Simulation summary

crystal	space group	method	result
C15 Laves phase BaPt2	-	the bands' velocities (r2SCAN, with PBEsol's spin-orbit correction)	ħω_p (r2SCAN, incl. any SOC correction) 3.17 eV
SrBi2Te4(0001) surface	R-3m, rhombohedral	PBEsol	surface energy γ 0.07 J/m²